* Si/GaN(10-10) (single adatom, bare surface): transition-state theory on HSE06//r2SCAN+rVV10 with r2SCAN+rVV10's prefactor (remark: the same calculation in r2SCAN+rVV10 missed its lab check on barriers; the adatom is metastable, as it's lower once it enters or rearranges the surface; the prefactor is assumed, and may be tenfold off) k<sub>hop</sub> per path along the easiest direction (T = 25 °C) 8200 s⁻¹, k<sub>hop</sub> per path along the easiest direction (T = 100 °C) 430000 s⁻¹, k<sub>hop</sub> per path along the easiest direction (T = 250 °C) 4e+07 s⁻¹, k<sub>hop</sub> per path along the easiest direction (T = 400 °C) 5e+08 s⁻¹
* single adsorbed Co atom on Co(0001) surface-alloyed with Al to 25% of the top layer: transition-state theory on RPBE (remark: not checked against measurements; the added element's arrangement is assumed) k<sub>hop</sub> per path along the easiest direction (T = 25 °C) 33 s⁻¹, k<sub>hop</sub> per path along the easiest direction (T = 100 °C) 5200 s⁻¹, k<sub>hop</sub> per path along the easiest direction (T = 250 °C) 1.7e+06 s⁻¹, k<sub>hop</sub> per path along the easiest direction (T = 400 °C) 4.1e+07 s⁻¹
* single adatom of Mo on Cu(111) with one quarter of its top-layer sites taken by Sn: transition-state theory on r2SCAN+rVV10 (remark: not checked against measurements; functionals disagree on its spin; the added element's arrangement is assumed) k<sub>hop</sub> per path along the easiest direction (T = 25 °C) 6.8e+06 s⁻¹, k<sub>hop</sub> per path along the easiest direction (T = 100 °C) 8.2e+07 s⁻¹, k<sub>hop</sub> per path along the easiest direction (T = 250 °C) 1.4e+09 s⁻¹, k<sub>hop</sub> per path along the easiest direction (T = 400 °C) 6.7e+09 s⁻¹
* individual Au adatom on the (2×1) reconstruction of Si(100) with all dimer atoms singly Cl-terminated: transition-state theory on rev-vdW-DF2 with r2SCAN+rVV10's prefactor (remark: the same calculation in r2SCAN+rVV10 missed its lab check on barriers; it lies within the top layers, so is no ordinary adatom; only a scale, as the barrier is under 3 kT) k<sub>hop</sub> per path along the easiest direction (T = 400 °C) 5.3e+10 s⁻¹
* isolated Co adatom on Pt(111): transition-state theory on RPBE with r2SCAN+rVV10's prefactor (remark: the same calculation in r2SCAN+rVV10 missed its lab check on barriers) k<sub>hop</sub> per path along the easiest direction (T = 25 °C) 6.5e+08 s⁻¹, k<sub>hop</sub> per path along the easiest direction (T = 100 °C) 2.8e+09 s⁻¹, k<sub>hop</sub> per path along the easiest direction (T = 250 °C) 1.5e+10 s⁻¹, k<sub>hop</sub> per path along the easiest direction (T = 400 °C) 3.7e+10 s⁻¹
* single Cu adatom on 1 ML pseudomorphic Rh/Ir(111): transition-state theory on RPBE with r2SCAN+rVV10's prefactor (remark: not checked against measurements; the added element's arrangement is assumed) k<sub>hop</sub> per path along the easiest direction (T = 25 °C) 3.2e+10 s⁻¹, k<sub>hop</sub> per path along the easiest direction (T = 100 °C) 7.4e+10 s⁻¹
* Mo/RuAl(110) (single adatom, bare surface): transition-state theory on r2SCAN+rVV10 with rev-vdW-DF2's prefactor (remark: this method missed its lab check on barriers; the slab's magnetism may be an artefact) k<sub>hop</sub> per path along the easiest direction (T = 25 °C) 3e-10 s⁻¹, k<sub>hop</sub> per path along the easiest direction (T = 100 °C) 8.3e-06 s⁻¹, k<sub>hop</sub> per path along the easiest direction (T = 250 °C) 0.97 s⁻¹, k<sub>hop</sub> per path along the easiest direction (T = 400 °C) 630 s⁻¹
* one Mo adatom on a bare (010)-oriented NiSi surface (Pnma cell with its shortest axis along b): transition-state theory on rev-vdW-DF2 with r2SCAN+rVV10's prefactor (remark: the same calculation in r2SCAN+rVV10 missed its lab check on barriers; the thin slab distorts; the surface is metastable, as it has a lower form) k<sub>hop</sub> per path along the easiest direction (T = 25 °C) 9.1e-23 s⁻¹, k<sub>hop</sub> per path along the easiest direction (T = 100 °C) 9.5e-16 s⁻¹, k<sub>hop</sub> per path along the easiest direction (T = 250 °C) 9.6e-08 s⁻¹, k<sub>hop</sub> per path along the easiest direction (T = 400 °C) 0.0026 s⁻¹
* isolated iridium adatom on the clean (0001) face of alpha-phase Al<sub>2</sub>O<sub>3</sub>: transition-state theory on PBEsol with r2SCAN+rVV10's prefactor (remark: the same calculation in r2SCAN+rVV10 missed its lab check on barriers) k<sub>hop</sub> per path along the easiest direction (T = 25 °C) 12 s⁻¹, k<sub>hop</sub> per path along the easiest direction (T = 100 °C) 2600 s⁻¹, k<sub>hop</sub> per path along the easiest direction (T = 250 °C) 1.2e+06 s⁻¹, k<sub>hop</sub> per path along the easiest direction (T = 400 °C) 3.5e+07 s⁻¹
* silicon adatom on graphene: transition-state theory on PBEsol with r2SCAN+rVV10's prefactor (remark: the same calculation in r2SCAN+rVV10 missed its lab check on barriers; only a scale, as the barrier is under 3 kT) k<sub>hop</sub> per path along the easiest direction (T = 25 °C) 4.5e+11 s⁻¹, k<sub>hop</sub> per path along the easiest direction (T = 100 °C) 7.5e+11 s⁻¹, k<sub>hop</sub> per path along the easiest direction (T = 250 °C) 1.4e+12 s⁻¹, k<sub>hop</sub> per path along the easiest direction (T = 400 °C) 1.9e+12 s⁻¹
* single adatom of Mo on W(110) with one quarter of its top-layer sites taken by Ti: transition-state theory on r2SCAN+rVV10 (remark: not checked against measurements; the added element's arrangement is assumed) k<sub>hop</sub> per path along the easiest direction (T = 25 °C) 7.2e-12 s⁻¹, k<sub>hop</sub> per path along the easiest direction (T = 100 °C) 4e-07 s⁻¹, k<sub>hop</sub> per path along the easiest direction (T = 250 °C) 0.11 s⁻¹, k<sub>hop</sub> per path along the easiest direction (T = 400 °C) 110 s⁻¹
* isolated Rh adatom on Mo(100): transition-state theory on PBEsol (remark: the same calculation in r2SCAN+rVV10 missed its lab check on barriers; a lower route may have been missed) k<sub>hop</sub> per path along the easiest direction (T = 25 °C) 1.6e-06 s⁻¹, k<sub>hop</sub> per path along the easiest direction (T = 100 °C) 0.0073 s⁻¹, k<sub>hop</sub> per path along the easiest direction (T = 250 °C) 110 s⁻¹, k<sub>hop</sub> per path along the easiest direction (T = 400 °C) 21000 s⁻¹